Simulation summary

Ta<sub>3</sub>Nb<sub>3</sub>AsP<sub>5</sub> [Cm, monoclinic]
functional: PBEsol
mixing energy relative to TaNbP<sub>2</sub> and TaNbAs<sub>2</sub> in the Cm structure: 5.334 meV/atom